Computed values

Task: estimate the ωB97M-V without VV10//ωB97X-D3(BJ) result for gaseous BCl3(NCMe) (name: (acetonitrile)trichloroboron).
Answer: dipole moment 9.53 D

Task: estimate the rev-vdW-DF2//r2SCAN+rVV10 result for the reaction O-H* + HfCp2Me2 → O-Hf(C5H5)2Me* + CH4 (HfCp2Me2 = bis(cyclopentadienyl)dimethylhafnium) at a full inhibitor layer of aniline (bound by aniline + OH* → C6H6N* + H2O; 4.2 per nm²), less one molecule per cell, on amorphous HfO2 with 6.7 OH per 100 Å² of surface (in-plane cell area 1.19 nm²) (remark: not checked against measurements; one patch of a glass that a learned potential made).
Answer: transition-state energy (relative to the separated reactants) 1.41 eV, activation barrier (from the adsorbed state) 2.08 eV and shift of the transition-state energy by the inhibitor (inhibited less uninhibited surface, each at its best site) 1.68 eV

Task: estimate the DFT (LDA) result for a 5-layer stack of WS2 in AbA BcB CaC BcB AbA stacking (anion positions in capital letters, lowest atomic plane first) (remark: not checked against measurements; the LDA lacks long-range dispersion).
Answer: interlayer binding energy (per interface) 12.10 meV/Å²

Q: What does RPBE ΔSCF on r2SCAN+rVV10 geometries give for an N atom (bonded to N and 5 Ti of the surface) of adsorbed atomic N on clean (100) surface of TiN (θ = 0.86 nm⁻²) (remark: its lab check passed, but had no case like this; a bond of the surface opens)?
A: The core-level N 1s binding energy (from the Fermi level, calibrated to one measured line) is 398.34 eV and the core-level N 1s binding-energy shift (relative to the substrate's own line) is 1.12 eV.

Q: What does r2SCAN with HSE06 band edges give for the Si_O defect in B-ditantalum pentoxide (C2/c) (Wyckoff site 4e with 2 Ta neighbors at an average distance of 1.91 Å, under the growth conditions most favorable to the defect, Δμ_Si = -0.85 eV and Δμ_O = -4.1 eV relative to the elemental phases) (remark: a lower state may be missing; an unsure finite-size correction; not checked against measurements)?
A: The formation energy with Fermi level at valence band top (charge +6) is -18.95 eV and the formation energy with Fermi level in mid gap is -4.73 eV.

Task: estimate the DFT (LDA) result for a rutile-type TiO2–HfO2 superlattice with (101) interfaces (layers alternately 1 and 1 cation planes thick, stress-free, space group Pc, axes in the ideal rutile setting) (remark: not checked against measurements; undoped rutile TiO2 comes out much too soft).
Answer: mean polar displacement of Ti along a 0.108 Å, mean polar displacement of Ti along b 0.000 Å and mean polar displacement of Ti along c 0.059 Å

Task: estimate the r2SCAN+rVV10//rev-vdW-DF2 result for splitting of chemisorbed CH3CH2C into adsorbed CH3CHC and a hydrogen adatom on Al-terminated RuAl(100) (remark: not checked against measurements).
Answer: reaction energy (each species adsorbed separately) 0.15 eV

Task: estimate the rev-vdW-DF2 result for Nb(CH2)(CH3)2Cl2 adsorbed on Si-terminated NbSi2(10-12) (remark: a bond is so stretched that an adsorbate may be little more than its pieces; some starts fell apart, so it may be short-lived).
Answer: shortest bond from adsorbate Cl to surface Si 2.26 Å, longest Nb-C bond length within the adsorbate 2.27 Å, C-H bond length within the adsorbate 1.17 Å and longest Nb-Cl bond length within the adsorbate 2.66 Å

Task: estimate the DFT (r2SCAN) result for an O atom (bonded to 2 In and 2 Zn; 3.49 Å from the defect) at an O vacancy holding one H (charge +1; as H on metal; the missing O was bonded to 4 In; nearest metals In at 2.0 Å, In at 2.1 Å, In at 2.2 Å, In at 2.8 Å and In at 3.7 Å) in a-InGaZnO (In:Ga:Zn = 4:1:1) (remark: such values missed their lab check; a learned potential made the glass).
Answer: quadrupole coupling C_Q of ¹⁷O -3.11 MHz and field-gradient asymmetry η 0.03

Task: estimate the PBEsol on r2SCAN geometries result for Co diffusion by exchange with a vacancy in cubic Ir (iridium) (Fm-3m) (replacing iridium, with an iridium-site vacancy as its partner).
Answer: magnetic moment of Co (in the lowest state) 0.0 μB

Q: What does ωB97M-V/SMD//B3LYP-D4 give for Si–N bond cleavage by aqueous OH⁻ in the silicon nitride cluster model Si(NH2)2F-NHSiH3 (plus 3 explicit H2O, etchant conc. 1 M, proceeding associatively) (remark: this method missed its lab check)?
A: The Gibbs energy of the product complex relative to the separated reactants (25 °C) is -26.7 kJ/mol.

Q: What does r2SCAN + Landauer transport give for interstitial C at the θ-CuAl2 (101)[010] symmetric tilt grain boundary (4.34 at/nm² of solute) (remark: this method missed its lab check on pure metals' clean boundaries; a lower structure of the clean boundary exists)?
A: The specific resistance added to the clean boundary's is 0.441 fΩ m², the specific resistance is 1.11 fΩ m², the mean electron reflection probability is 52.0 % and the Landauer conductance per area is 0.4685 ×10¹⁵ S/m².

Task: estimate the r2SCAN ΔSCF on r2SCAN+rVV10 geometries result for a surface C atom (bonded to 3 H, and to O of the adsorbate; 0.2 Å below the adsorbate-free surface's top heavy atom) beside reacted O3 (turned into CH3O3 (with CH3 from the slab, on Si)) on α-cristobalite SiO2(101) with OSiMe3 and OH coverages of 2.4 and 2.4 nm⁻² (θ = 0.61 nm⁻²) (remark: its lab check passed, but had no case like this; one of several forms of this termination; other products may be lower).
Answer: core-level C 1s binding energy (from the vacuum level of the adsorbate-free surface, calibrated to one measured line) 291.31 eV

Q: What does CCSD(T)//ωB97X-D3(BJ) give for gas-phase Sb(CF3)Cl2 fragmentation yielding SbCl2 and CF3 (remark: not checked against measurements)?
A: The bond dissociation energy at 0 K is 2.29 eV.

Task: estimate the transition-state theory on HSE06-D3(BJ)//r2SCAN+rVV10 result for the etch step CH3Cl(g) → CH3 (on 1 O and 1 Sr) + Cl (on 2 Sr) (CH3Cl breaking its C-Cl bond) on adsorbate-free, SrO-terminated (001) slab of tetragonal SrTiO3 (1.21 nm² slab cell) (remark: not checked against measurements).
Answer: log10 of the rate of crossing the barrier in s⁻¹ (from the gas at 1 Torr, per free site, 25 °C) -10.0, log10 of the rate of crossing the barrier in s⁻¹ (from the gas at 1 Torr, per free site, 250 °C) -4.8, log10 of the rate of crossing the barrier in s⁻¹ (from the gas at 1 Torr, per free site, 600 °C) -1.8, log10 of the rate constant of crossing the barrier in s⁻¹ (from the adsorbed state, 25 °C) -8.3, log10 of the rate constant of crossing the barrier in s⁻¹ (from the adsorbed state, 250 °C) 0.5 and log10 of the rate constant of crossing the barrier in s⁻¹ (from the adsorbed state, 600 °C) 5.2

Q: What does r2SCAN+rVV10 give for a free-standing (10-10) film of 6 cation layers cut from wurtzite (P63mc) GaN (2×1 cell, with 2 H2O taken up on each face per 33 Å² cell) (remark: the same calculation in HSE06 missed its lab check; sensitive to the arrangement of H; the k-mesh can miss a band edge)?
A: The ionisation energy (from the bulk band edge, mean of both faces) is 6.43 eV.

Task: estimate the HSE06 on r2SCAN+rVV10 geometries result for a free-standing (011) film of 8 cation layers cut from monoclinic (P21/c) ZrO2 (with 3 × (O replaced by NH) on each face per 38 Å² cell) (remark: not checked against measurements; sensitive to the arrangement of H; the k-mesh can miss a band edge).
Answer: ionisation energy (mean of both faces) 5.88 eV, electron affinity (mean of both faces) 1.23 eV and calculated band gap (counting any surface states) 4.65 eV

Q: What does DD-r2SCAN give for Va_In–P_In in cubic indium monophosphide (F-43m) (lowest-energy configuration for each charge state)?
A: The lowest principal value of the elastic dipole (positive if it expands the crystal) (charge -1, Fermi level at the valence band top) is -18.4 eV, the middle principal value of the elastic dipole (positive if it expands the crystal) (charge -1, Fermi level at the valence band top) is -17.5 eV and the highest principal value of the elastic dipole (positive if it expands the crystal) (charge -1, Fermi level at the valence band top) is -13.7 eV.

Q: What does rev-vdW-DF2//r2SCAN+rVV10 give for the reaction MoOCl4 → MoOCl3* + Cl* at a full inhibitor layer of acetylacetone (enol) (bound by Hacac → C5H7O2* + ½ H2; 3.3 per nm²) on clean (110) facet of Mo (in-plane cell area 1.54 nm²) (remark: not checked against measurements; an unconfirmed saddle)?
A: The transition-state energy (relative to the separated reactants) is -0.61 eV.

Task: estimate the rev-vdW-DF2 result for SiCl2SiCl3 on the Si-terminated C49-TiSi2(021) surface (a < c < b).
Answer: shortest bond from adsorbate Si to surface Si 2.36 Å, longest Cl-Si bond length within the adsorbate 2.09 Å and Si-Si bond length within the adsorbate 2.37 Å

Q: What does r2SCAN+rVV10 give for the band of the symmetric N-H stretch of weakly hydrogen-bonded NH2 bonded to Si (2 modes per cell) at the reacting site before the step N-H* + SiMe3Cl → N-SiMe3* + HCl on β-Si3N4(0001) with NH2 and NH coverages of 6.0 and 6.0 nm⁻² (1.5 nm² per periodic cell) (remark: not checked against measurements)?
A: The infrared intensity (per cell, field normal to the surface) is 0.0 km/mol.

Task: estimate the DD-PBE0 on HSE06 geometries result for the Se_O defect in monoclinic InGaZnO4 (indium gallium zinc oxide) (P2/m) (Ga and Zn ordered in rows, charge +1, spin 1/2, on the O site with 2 Ga and 2 Zn at a mean 2.03 Å, about Cs symmetry, nucleus: Se with 2 Ga at 2.33 Å and 2 Zn at 2.35 to 2.51 Å, part of the defect and with the most spin) (remark: this charge is never the stable one).
Answer: net spin on the atom (in its Voronoi cell) 0.559 electrons

Task: estimate the rev-vdW-DF2 result for the reaction Ni(EtCp)2(g) + 3 AlH3(N(CH3)3)(g) → NiAl3(s) + 2 cyclo[C(CHCH3)CHCHCHCH](g) + 3 N(CH3)3(g) + 11/2 H2(g) (remark: this method missed its lab check, putting depositions too far uphill).
Answer: electronic reaction energy -0.18 eV, reaction free energy with each gas at 1 bar (200 °C) -4.54 eV, reaction free energy with each gas at 1 bar (300 °C) -5.35 eV and reaction free energy with each gas at 1 bar (400 °C) -6.16 eV

Task: estimate the optB88-vdW//rev-vdW-DF2 result for the reaction MoF6(g) + 7/2 SiH3N(CH3)2(g) → MoSi2(s) + 3/2 SiF4(g) + 7/2 CH3NCH2(g) + 7 H2(g) (remark: this method missed its lab check, putting depositions too far uphill).
Answer: electronic reaction energy -2.39 eV, reaction free energy with each gas at 1 bar (200 °C) -7.42 eV, reaction free energy with each gas at 1 bar (300 °C) -8.29 eV and reaction free energy with each gas at 1 bar (400 °C) -9.19 eV